Compound & Case & Theory & Remark & Out-of-plane electric field in the film (negative if it opposes the polarization) [MV/cm] \\
\hline
shorted FeCAP made of (001)-oriented Pca21 Hf0.5Zr0.5O2 and (100)-oriented, oxygen-terminated IrO2 electrodes & 8 cation planes thick, ordered alloy, rutile IrO2 strained to fit the film, abrupt single-domain model, polarization counted from cubic fluorite & LDA on r2SCAN+rVV10 geometries & not checked against measurements; the film became distorted at an interface & -9.1 \\